Calculated properties

- SiF3-OSi(CH3)3 (a model compound for silanized oxides or low-k films) undergoing Si–O cleavage by HF2⁻ in aqueous medium, plus 3 explicit H2O, etchant conc. 1 M, proceeding associatively: ωB97M-V/SMD//B3LYP-D4 (remark: this method missed its lab check; the change with temperature is unreliable; rough, as its top isn't a saddle) ΔG‡ at 80 °C (maximum rise in G from the reactants or any prior minimum) 40.5 kJ/mol, common logarithm of the transition-state theory (TST) rate per bond per second in 1 molar etchant at 80 °C 6.9